First-principles data

H interstitial at the asymmetric 70° (10 6̄ 4̄ 1)/(8 6̄ 2̄ 9̄) grain boundary in hcp Ru, site ranked 36 of 112 by stability with a machine-learned interatomic potential (1 = most stable), 0.99 solute atoms/nm²
functional: r²SCAN
remark: not checked against measurements
energy of segregation from the most favorable bulk Ru site (negative for exothermic segregation): -0.01 eV